Calculated properties

RbPdCuF5 (Imma, no. 74), neutral Pd antisite on the Cu site, 32-atom cell, from the pure elements; HSE06 (remark: doubtful: it includes the strain energy of another functional's geometry); formation energy 1.27 eV